First-principles data

orthorhombic Ba₂Pd₄In₅ (Fmmm, #69) was studied in DFT-r2SCAN, where its calculated energy band gap equals 0.00 eV.